Formula	Space group	Case	Theory	Remark	Result
HfNZr2	Immm	on the lattice of Zr2TiN	PBEsol	-	phonon-limited resistivity at 300 K 31 μΩ cm
CaIr2Zr	P4/mmm	-3% biaxial strain in the (001) plane	MACE-MPA-0 (machine-learned potential)	-	energy relative to the unstrained cell 19.77 meV/atom; mean in-plane stress, positive in tension -5.484 GPa
BGa2Ir3	Pmm2	-	HISS+SOC	-	volume 13 Å³ per atom
CuMgPbPt	F-43m	-	PBEsol+SOC	without LO-TO splitting	highest zone-center phonon 223 cm⁻¹
BaSr3Pd	Pm-3m	-	PET-OMAD-S (machine-learned potential)	-	formation energy -0.3 eV per atom
HfO3Zn	R-3	-	HSE06	-	calculated band gap 5.7 eV
CNb2Zn	P6_3/mmc	-	r²SCAN	without LO-TO splitting	highest zone-center phonon 648 cm⁻¹
BiNd2O2	I4/mmm	-	PBEsol	doubtful	density of states within about 0.2 eV of the Fermi level 2.254 states/eV per atom
HgLiNaSe4Si	I-4	-	r2SCAN+D3(BJ)-ATM	-	volume 26 Å³ per atom
barium carbide	C2/m	-	PBEsol	-	lowest optical phonon at the zone centre (negative if imaginary) 37.20 cm⁻¹; mean electronic relative permittivity 3.739; long-wavelength refractive index (mean over directions) 1.934
ordered HgS0.75Te0.25	R3m	-	Stillinger-Weber (force field)	-	elastic constant C44 18.52 GPa; Poisson's ratio (Hill average) 0.355; longitudinal speed of sound in a polycrystal 3.280 km/s; transverse speed of sound in a polycrystal 1.554 km/s; elastic Debye temperature 173.7 K
Ti5NbC2N4	Amm2	-	r²SCAN	-	density 5.281 g/cm³; mean distance to the nearest neighbour 2.038 Å; lattice constant a 5.690 Å; lattice constant b 8.682 Å; lattice constant c 5.249 Å; mean distance from the Ti site to its first shell of neighbours 2.098 Å